Computed values

formula	method	nearest surface Mo distance from adsorbate Br [angstrom]	d_C–H of the adsorbed species [angstrom]	d_C–Si of the adsorbed species [angstrom]	d_Si–Br of the adsorbed species [angstrom]
SiBr3CH3(ads) on Mo(110)	rev-vdW-DF2	2.77	1.10	1.87	2.29